First-principles data

Formula, Symmetry, Case, Functional, Result
Ti6Ru5Ir, Immm, "(001) surface, 19.4 Å film", r2SCAN, surface energy per unit area 2.7 J/m²
In5NP4, R3m, -, r2SCAN, E_f -0.2 eV atom⁻¹